Calculated properties

LaY3Ag2 (P4/mmm); BEEF-vdW (remark: without LO-TO splitting); highest optical phonon frequency at Γ: 133 1/cm
ZrSiSe (P4/nmm); PET-OMAD-S (machine-learned potential) (remark: without LO-TO splitting); highest optical phonon frequency at Γ: 318 1/cm
Mn3Si (Pm-3n); HSE06 (remark: doubtful; without LO-TO splitting); highest optical phonon frequency at Γ: 377 1/cm
Ni2AuIn2 (P3m1); PET-OMat-S (machine-learned potential) (remark: without LO-TO splitting); highest optical phonon frequency at Γ: 222 1/cm
TlHCl2 (P21/m); vdW-DF-cx (remark: doubtful: it relaxed to a cell whose proportions differ from the given one's by over 8%; without LO-TO splitting); highest optical phonon frequency at Γ: 2118 1/cm
SrBiFeTiO6 (R3); PET-OMat-S (machine-learned potential) (remark: not the ground state; without LO-TO splitting); highest optical phonon frequency at Γ: 728 1/cm
C2H12F6N6Ti (C2/m), at 2 GPa; HSE06+D3(BJ) (remark: without LO-TO splitting); highest optical phonon frequency at Γ: 3621 1/cm
Cd3Sn3Se5Te (C2/m); PET-OMAD-S (machine-learned potential) (remark: without LO-TO splitting); highest optical phonon frequency at Γ: 149 1/cm
CaGa2S4 (I4/m); PET-MAD-S 1.6 (machine-learned potential) (remark: without LO-TO splitting); highest optical phonon frequency at Γ: 396 1/cm
AuTaF6 (P42/mcm); r2SCAN (remark: without LO-TO splitting); highest optical phonon frequency at Γ: 688 1/cm
TaWIrRh5 (Amm2); PBEsol (remark: without LO-TO splitting); highest optical phonon frequency at Γ: 254 1/cm
In2GaAl5N8 (Cm); PBEsol (remark: without LO-TO splitting); highest optical phonon frequency at Γ: 788 1/cm
ZnHg3STe3 (R3m); SevenNet-0 (machine-learned potential) (remark: without LO-TO splitting); highest optical phonon frequency at Γ: 225 1/cm
Mg2PdAl (P4/mmm); PBEsol (remark: without LO-TO splitting); highest optical phonon frequency at Γ: 343 1/cm
YTaO4 (P-4m2), at 10 GPa; PBEsol (remark: without LO-TO splitting); highest optical phonon frequency at Γ: 705 1/cm; vs measured: YTaO4 (M fergusonite (monoclinic)) at ambient pressure: highest zone-centre phonon = 825 cm⁻¹ (Raman-active modes only, Raman spectroscopy)
PbGeSO6 (P312); MACE-MPA-0 (machine-learned potential) (remark: without LO-TO splitting); highest optical phonon frequency at Γ: 713 1/cm
BaSc2HfO6 (P4/mmm); MACE-MPA-0 (machine-learned potential) (remark: without LO-TO splitting); highest optical phonon frequency at Γ: 848 1/cm
Fe3Al2Si (P-3m1); SevenNet-l3i5 (machine-learned potential) (remark: without LO-TO splitting); highest optical phonon frequency at Γ: 397 1/cm
Mo2GaC (C2/m); MACE-MPA-0 (machine-learned potential) (remark: without LO-TO splitting); highest optical phonon frequency at Γ: 442 1/cm
Hf4MgN2O (P-6m2); SevenNet-0 (machine-learned potential) (remark: without LO-TO splitting); highest optical phonon frequency at Γ: 441 1/cm
CuZnInSe3 (Cm); MACE-MPA-0 (machine-learned potential) (remark: without LO-TO splitting); highest optical phonon frequency at Γ: 223 1/cm
YRh2Al2 (I4/mmm); PBEsol (remark: without LO-TO splitting); highest optical phonon frequency at Γ: 359 1/cm
Sc3Pd4Zn2 (C2/m); PET-OMat-S (machine-learned potential) (remark: without LO-TO splitting); highest optical phonon frequency at Γ: 233 1/cm
SnC6Si (Amm2); r2SCAN (remark: without LO-TO splitting); highest optical phonon frequency at Γ: 1579 1/cm
Sr2TiBiO6 (R-3); MACE-MPA-0 (machine-learned potential) (remark: without LO-TO splitting); highest optical phonon frequency at Γ: 657 1/cm
SnSb2O6 (P-31m); PBEsol (remark: without LO-TO splitting); highest optical phonon frequency at Γ: 631 1/cm
TaNb4 (I4/m); MACE-MPA-0 (machine-learned potential) (remark: without LO-TO splitting); highest optical phonon frequency at Γ: 187 1/cm
Cu7Ag2 (P-31m); EAM (force field) (remark: without LO-TO splitting); highest optical phonon frequency at Γ: 217 1/cm
Ni3Au4 (I4/mmm); PET-OMat-S (machine-learned potential) (remark: without LO-TO splitting); highest optical phonon frequency at Γ: 230 1/cm
Y3Mn2In3 (P-62m); SevenNet-l3i5 (machine-learned potential) (remark: doubtful: it relaxed to a cell whose proportions differ from the given one's by over 8%; without LO-TO splitting); highest optical phonon frequency at Γ: 175 1/cm
CuAl3P2S2 (P-4m2); MACE-MPA-0 (machine-learned potential) (remark: without LO-TO splitting); highest optical phonon frequency at Γ: 446 1/cm
C7H4F2Se (P21/m); rVV10 (remark: without LO-TO splitting); highest optical phonon frequency at Γ: 3112 1/cm